compound, space group, system, functional, remark, result
KV₃O₇, Pmmn, -, r²SCAN, -, average volume per atom 14.5 A^3/atom
Be8Cd7PbSn16P32, P-4, -, HSE, -, formation energy -0.17 eV atom⁻¹
Zr₃GeN, Cmcm, -, r²SCAN, -, formation energy -1.30 eV atom⁻¹
Li₄Mn₃Ti₅O₁₆, Cm, -, r2SCAN+U, the magnetic order is undecided, magnetic moment per atom 0.18 μB/atom
LaSb₃O₉, Cmcm, -, r2SCAN+rVV10, -, shear modulus G 58 GPa; elastic modulus 154 GPa
Sc₅Ge₂, C2/c, (111) surface plane, r2SCAN+rVV10, -, work function Φ 2.96 eV
Be₁₅InGe₁₆P₃₂, P-4, -, HSE, -, formation energy -0.31 eV atom⁻¹
LaAc₄Pt₄, C2/m, (101) surface plane, r²SCAN, -, work function Φ 2.92 eV